First-principles data

Within PET-MAD-S 1.6 (machine-learned potential), LaSF (P63/mmc) is found to have a relative energy vs. the P4/nmm polymorph of 40.20 meV atom⁻¹.